DFT (r2SCAN) gives lanthanum sulfate [R$\bar{3}$c] a high-frequency edge of the phonon DOS of 1246 1/cm, a highest longitudinal-optic mode frequency at the Brillouin zone centre of 1246 1/cm, a first moment of the normalized phonon density of states of 474 1/cm, a Debye temperature from the first moment of the phonon density of states of 910 K, a largest phonon DOS gap of 403 1/cm and an energy of zero-point lattice vibrations of 88.2 meV atom⁻¹.
DFT (r2SCAN) gives B3AsO6 [C2] a high-frequency edge of the phonon DOS of 1541 1/cm, a highest longitudinal-optic mode frequency at the Brillouin zone centre of 1541 1/cm, a first moment of the normalized phonon density of states of 623 1/cm, a Debye temperature from the first moment of the phonon density of states of 1195 K, a largest phonon DOS gap of 97 1/cm and an energy of zero-point lattice vibrations of 115.9 meV atom⁻¹.
DFT (r2SCAN) gives RhY$_{2}$SbO$_{7}$ [Imma] a high-frequency edge of the phonon DOS of 780 1/cm, a first moment of the normalized phonon density of states of 368 1/cm, a Debye temperature from the first moment of the phonon density of states of 706 K, a largest phonon DOS gap of 18 1/cm, an energy of zero-point lattice vibrations of 68.5 meV atom⁻¹ and an isochoric specific heat capacity (298 K) of 0.403 J/(g K).
r²SCAN+U gives V$_{2}$Mn$_{2}$CsO$_{7}$Cl [Pma2] a high-frequency edge of the phonon DOS of 943 1/cm, a highest longitudinal-optic mode frequency at the Brillouin zone centre of 938 1/cm, a first moment of the normalized phonon density of states of 331 1/cm, a Debye temperature from the first moment of the phonon density of states of 634 K, a largest phonon DOS gap of 204 1/cm and an energy of zero-point lattice vibrations of 61.5 meV atom⁻¹.
DFT (r2SCAN) predicts that the barium strontium oxide BaSrO$_{2}$ [R$\bar{3}$m] has a high-frequency edge of the phonon DOS of 439 1/cm, a highest longitudinal-optic mode frequency at the Brillouin zone centre of 439 1/cm, a first moment of the normalized phonon density of states of 189 1/cm, a Debye temperature from the first moment of the phonon density of states of 363 K, a largest phonon DOS gap of 0 1/cm and an energy of zero-point lattice vibrations of 35.2 meV atom⁻¹.
r²SCAN+rVV10 predicts that Sr(PF6)2 [P-4m2] has a high-frequency edge of the phonon DOS of 970 1/cm and a highest longitudinal-optic mode frequency at the Brillouin zone centre of 970 1/cm.
DFT (r2SCAN) predicts that the sodium neodymium osmium oxide NaNd$_{2}$OsO$_{6}$ [P2$_{1}$/c] has a high-frequency edge of the phonon DOS of 708 1/cm, a first moment of the normalized phonon density of states of 322 1/cm, a Debye temperature from the first moment of the phonon density of states of 618 K, a largest phonon DOS gap of 36 1/cm, an energy of zero-point lattice vibrations of 59.9 meV atom⁻¹ and an isochoric specific heat capacity (298 K) of 0.333 J/(g K).
r²SCAN+U gives the calcium tin vanadium oxide Ca$_{2}$SnVO$_{6}$ [P2$_{1}$/c] a high-frequency edge of the phonon DOS of 759 1/cm, a first moment of the normalized phonon density of states of 346 1/cm, a Debye temperature from the first moment of the phonon density of states of 663 K, a largest phonon DOS gap of 83 1/cm, an energy of zero-point lattice vibrations of 64.3 meV atom⁻¹ and an isochoric specific heat capacity (298 K) of 0.563 J/(g K).
r²SCAN+rVV10 predicts that the calcium antimonide Ca$_{2}$Sb [I4/mmm] (remark: may be too low, without LO-TO splitting) has a high-frequency edge of the phonon DOS of 250 1/cm.
r²SCAN+rVV10 gives the barium gallium arsenide BaGa$_{2}$As$_{2}$ [P2$_{1}$/c] a high-frequency edge of the phonon DOS of 257 1/cm, a first moment of the normalized phonon density of states of 141 1/cm, a Debye temperature from the first moment of the phonon density of states of 270 K, a largest phonon DOS gap of 12 1/cm, an energy of zero-point lattice vibrations of 26.2 meV atom⁻¹ and an isochoric specific heat capacity (298 K) of 0.279 J/(g K).
r²SCAN+rVV10 gives AgYBaTe$_{2}$Se [Cmcm] a high-frequency edge of the phonon DOS of 192 1/cm, a highest longitudinal-optic mode frequency at the Brillouin zone centre of 192 1/cm, a first moment of the normalized phonon density of states of 104 1/cm, a Debye temperature from the first moment of the phonon density of states of 199 K, a largest phonon DOS gap of 0 1/cm and an energy of zero-point lattice vibrations of 19.3 meV atom⁻¹.
DFT (r2SCAN) predicts that the barium palladium vanadium oxide BaPdV$_{2}$O$_{8}$ [P$\bar{3}$] has a high-frequency edge of the phonon DOS of 954 1/cm, a highest longitudinal-optic mode frequency at the Brillouin zone centre of 954 1/cm, a first moment of the normalized phonon density of states of 391 1/cm, a Debye temperature from the first moment of the phonon density of states of 751 K, a largest phonon DOS gap of 186 1/cm and an energy of zero-point lattice vibrations of 72.8 meV atom⁻¹.